DFT results

Q: What does GGA-PBEsol give for Zn4Te3Se in P-43m, No. 215?
A: The birefringence (extraordinary less ordinary index) is 0.000.